{"formula": "Ga3InAs4 deformed to +1% strain", "xc": "DFT (PBEsol)", "mixing enthalpy ΔH_mix relative to the binaries [meV/atom]": 17.3}